Computed values

## ZrN [Fm-3m], Fe migration by the vacancy mechanism, on Zr's site, paired with a vacancy of Zr
r2SCAN meta-GGA results
Bader charge of Fe (at the transition state): 0.74 e
magnetic moment of Fe (at the transition state): 2.70 μB
relaxation volume (at the transition state): 0.2 Å³
shortest Fe-N distance (at the transition state): 2.04 Å

## hydroxylated α-cristobalite SiO<sub>2</sub>(101) (single silanols, 4.9 OH/nm²), Fe atom (in FeHS; bonded to S, and to 2 O of the surface) of the adsorbed product of the step O-Fe(C5H5)* + H2S → O-Fe(SH)* + CpH (earlier: FeCp2 binds at O-H and loses Cp as CpH), coverage 0.61 × 10¹⁴ cm⁻²
r2SCAN on r2SCAN+rVV10 geometries results
remark: the product may have lower forms; less sure, as electrons probably drifted into a level that the hole pulls down
Bader charge of Fe (with the core hole, counting its charge): 1.35 e
local spin moment of Fe (with the core hole): 2.72 μB
adsorbate's gain of Bader electrons with the core hole (which overstates the charge transfer): 0.41

## CoSi<sub>2</sub> [Fm-3m], Fe<sub>i</sub> diffusion
r2SCAN meta-GGA results
Bader charge of Fe (at the transition state): -0.15 e
magnetic moment of Fe (at the transition state): 1.99 μB
relaxation volume (at the transition state): 11.0 Å³
shortest Fe-Si distance (at the transition state): 2.22 Å
shortest Fe-Co distance (at the transition state): 2.83 Å